| Compound | Symmetry | System | Method | Result |
|---|---|---|---|---|
| L11 AgSbTe2 | - | - | r²SCAN+rVV10, from the optical spectrum | plasma frequency of the conduction electrons 2.78 eV |
| Dy2Pd2In | P4/mbm, #127 | - | r²SCAN | London magnetic penetration depth of the defect-free crystal (r2SCAN plus any SOC correction) 62 nm; coherence length ξ of the defect-free superconductor from r2SCAN, with any correction for spin-orbit interaction 3855 nm; λ × mean-squared phonon energy from r2SCAN (SOC correction included, if any) 45 meV²; ω_log 9.4 meV |
| YZnGa | P6_3/mmc, #194 | - | r²SCAN | ΔHf -0.65 eV atom⁻¹ |
| Sc2SiTe | Cmcm, #63 | - | r²SCAN | volume per atom 22.1 Å³ per atom |
| CaTeO4 | Pbcn | - | Boltzmann equation in r²SCAN | relative coherence contribution to the lattice thermal conductivity at room temperature (BTE, r2SCAN) 5.00 %; ratio of κL in the most conductive direction to that in the least conductive at room temperature (Boltzmann transport, r²SCAN) 1.83; lowest principal lattice thermal conductivity at room temperature from the phonon Boltzmann equation with r2SCAN force constants 4.24 W m-1 K-1; r2SCAN BTE mode-averaged phonon linewidth normalized by frequency at room temperature 1.50 %; average lattice thermal conductivity at room temperature (r2SCAN) 5.65 W m-1 K-1 |
| Hg2ZnS3 | Imm2 | - | r²SCAN | ΔHf -0.46 eV atom⁻¹ |
| Suzuki-type Na6MgCl8 | - | - | r²SCAN | mass density 2.13 g cm⁻³; decomposition energy ΔEd (compound minus competing phases) -5 meV per atom; E_coh 3.35 eV atom⁻¹ |
| AgCd2BS4 | Pmn21 | - | an optimally tuned hybrid (PBE-based, with a spin-orbit correction) | calculated band gap indirectness (E_dir − Eg) from the optimally tuned hybrid 0.00 eV |
| Y4P3S | R-3m, #166 | - | r²SCAN+rVV10, for the best-conducting or the mean polarisation | Epl of the lowest plasmon mode (best-conducting or average polarization) 1.27 eV |
| ScB3O6 | C2 | (10-1) surface | r²SCAN | surface energy σ 0.79 J/m^2 |
| AgCl2 | C2/m, #12 | - | r²SCAN+rVV10 | site magnetic moment (max.) 0.35 Bohr magnetons; volume magnetization μ0M 0.00 T; energy gain of the FM state over the most stable alternative spin configuration -26 meV per magnetic atom |
| Na2Pt(OH)6 | R-3, #148 | - | HSE06 | calculated Eg 4.40 eV |
| β-CuSCN | R3m, #160 | - | r²SCAN | electron-phonon coupling strength calculated with r2SCAN at a hole concentration of 0.1 per atom 0.18; r2SCAN ωln for hole doping of 0.1 per atom 13.9 meV; superconducting critical temperature Tc at a hole doping of 0.1 per atom (anisotropic theory, r2SCAN) 0.0 K; r2SCAN superconducting transition temperature at a doping of 0.1 holes per atom 0.0 K |
| Lu3Au3Sb4 | I-43d, #220 | temperature: 600, doping: 19 | a constant relaxation time in r²SCAN | thermopower at n = 10¹⁹ cm⁻³ and T = 600 K within the constant scattering time approximation -384 uV/K; p-type Seebeck coefficient S (10¹⁹ cm⁻³, 600 K, CRTA) 531 uV/K |
| Sc5AsSe5 | C2/m | - | r²SCAN+rVV10 | mass density 4.84 g cm⁻³; decomposition energy ΔEd (compound minus competing phases) -3 meV per atom; E_coh 5.32 eV atom⁻¹; density of states at the Fermi level 0.33 per eV per atom |
| Pb3Te4 | R-3m, #166 | - | r²SCAN+rVV10 | volume per atom 33.9 Å³ per atom |